Simulation summary

DFT (r2SCAN) predicts that the vanadium manganese ruthenium silicide VMnRuSi [F-43m, no. 216] has a L* of 83, a color coordinate a* of -2, a color parameter b* of 0.00 and a metric chroma C*_ab of 2.

DFT (r2SCAN) gives YAgGa intermetallic [Imm2, no. 44] a L* of 77, a color coordinate a* of 1, a color parameter b* of 10 and a metric chroma C*_ab of 10.

DFT (r2SCAN) gives Y2RuB6 [Pbam] a L* of 75, a color coordinate a* of -1, a color parameter b* of 2 and a metric chroma C*_ab of 2.

DFT (r2SCAN) gives Hf₂Co₃Zn intermetallic [R-3m, no. 166] a L* of 80, a color coordinate a* of 1, a color parameter b* of 0.00 and a metric chroma C*_ab of 1.

DFT (r2SCAN) predicts that Pd5CdAl4 [P4/mmm] has a L* of 82, a color coordinate a* of 6, a color parameter b* of 41 and a metric chroma C*_ab of 41.

r2SCAN+rVV10 predicts that the bismuth selenide Bi₃Se₄ [Cmmm, no. 65] has a L* of 79, a color coordinate a* of -1, a color parameter b* of -5 and a metric chroma C*_ab of 5.

DFT (r2SCAN) gives the tantalum gallium carbide Ta₄GaC₃ [P6₃/mmc, no. 194] a L* of 81, a color coordinate a* of -4, a color parameter b* of 2 and a metric chroma C*_ab of 4.

DFT (r2SCAN) gives MgTi₄Ir₅ intermetallic [P4/mmm, no. 123] a L* of 78, a color coordinate a* of 2, a color parameter b* of 0.00 and a metric chroma C*_ab of 2.

DFT (r2SCAN) gives V₂W intermetallic [P-3m1, no. 164] a L* of 80, a color coordinate a* of 0.00, a color parameter b* of 1 and a metric chroma C*_ab of 1.

r2SCAN+rVV10 gives CaInAs [P4/nmm] a L* of 67, a color coordinate a* of -1, a color parameter b* of 4 and a metric chroma C*_ab of 4.

DFT (r2SCAN) predicts that the cobalt nickel gold nitride CoNi₂AuN [P4/mmm, no. 123] has a L* of 74, a color coordinate a* of 0.00, a color parameter b* of 8 and a metric chroma C*_ab of 8.

r2SCAN+rVV10 gives the barium gold antimonide Ba₂AuSb₃ [Fmmm, no. 69] a L* of 73, a color coordinate a* of 1, a color parameter b* of 1 and a metric chroma C*_ab of 1.

DFT (r2SCAN) predicts that Au2InAl3 [P-4m2] has a L* of 64, a color coordinate a* of 21, a color parameter b* of -18 and a metric chroma C*_ab of 28.

DFT (r2SCAN) predicts that NiRh₅Ga₆ intermetallic [C2/m, no. 12] has a L* of 73, a color coordinate a* of 1, a color parameter b* of -1 and a metric chroma C*_ab of 2.

DFT (r2SCAN) gives Sc₄BiTe₂Se [P2/m, no. 10] a L* of 62, a color coordinate a* of 4, a color parameter b* of -3 and a metric chroma C*_ab of 4.

r2SCAN+rVV10 gives vulcanite CuTe [Pmmn] a L* of 68, a color coordinate a* of 8, a color parameter b* of 14 and a metric chroma C*_ab of 16.

r2SCAN+rVV10 gives La₆Ge₂Te₃S [C2/m, no. 12] a L* of 61, a color coordinate a* of -1, a color parameter b* of -2 and a metric chroma C*_ab of 2.

r2SCAN+rVV10 gives the lanthanum platinum selenide La₂PtSe [P6₃/mmc, no. 194] a L* of 55, a color coordinate a* of 9, a color parameter b* of -4 and a metric chroma C*_ab of 10.

r2SCAN+rVV10 gives La₆GeAs₃S₂ [C2/m, no. 12] a L* of 61, a color coordinate a* of -1, a color parameter b* of -3 and a metric chroma C*_ab of 3.

DFT (r2SCAN) gives Sc₂RhPt intermetallic [Fm-3m, no. 225] a L* of 72, a color coordinate a* of 15, a color parameter b* of 24 and a metric chroma C*_ab of 28.

DFT (r2SCAN) gives LaYMg₆ intermetallic [R-3m, no. 166] a L* of 83, a color coordinate a* of -5, a color parameter b* of -3 and a metric chroma C*_ab of 5.

DFT (r2SCAN) gives the scandium nickel silicide Sc₂Ni₂Si₃ [Cmcm, no. 63] a L* of 77, a color coordinate a* of -2, a color parameter b* of 6 and a metric chroma C*_ab of 7.

r2SCAN+rVV10 predicts that the tin selenide Sn₃Se₄ [R-3m, no. 166] has a L* of 72, a color coordinate a* of -3, a color parameter b* of -5 and a metric chroma C*_ab of 6.

DFT (r2SCAN) gives La2ScSn [P4/mmm] a L* of 79, a color coordinate a* of -1, a color parameter b* of 9 and a metric chroma C*_ab of 10.

DFT (r2SCAN) gives the magnesium iridium boride MgIr₃B₄ [Cmcm, no. 63] a L* of 73, a color coordinate a* of -2, a color parameter b* of -2 and a metric chroma C*_ab of 2.

DFT (r2SCAN) gives SrCuAg intermetallic [I-4m2, no. 119] a L* of 84, a color coordinate a* of -2, a color parameter b* of 5 and a metric chroma C*_ab of 5.

DFT (r2SCAN) gives the yttrium iridium boride YIr₁₂B₆ [R-3m, no. 166] a L* of 81, a color coordinate a* of 0.00, a color parameter b* of 2 and a metric chroma C*_ab of 2.

DFT (r2SCAN) predicts that the cerium samarium nitride CeSmN₂ [R-3m, no. 166] has a L* of 58, a color coordinate a* of 9, a color parameter b* of 4 and a metric chroma C*_ab of 10.

DFT (r2SCAN) predicts that SrRu₂Al₉ intermetallic [P6/mmm, no. 191] has a L* of 77, a color coordinate a* of -2, a color parameter b* of -5 and a metric chroma C*_ab of 5.

DFT (r2SCAN) predicts that Th8Al4H11 [P-42m] has a L* of 82, a color coordinate a* of 0.00, a color parameter b* of 2 and a metric chroma C*_ab of 2.

DFT (r2SCAN) gives Pr3Tl [Pm-3m] a L* of 83, a color coordinate a* of -2, a color parameter b* of 11 and a metric chroma C*_ab of 12.

DFT (r2SCAN) predicts that Nb2GeC MAX phase [P63/mmc] has a L* of 77, a color coordinate a* of -1, a color parameter b* of -2 and a metric chroma C*_ab of 2.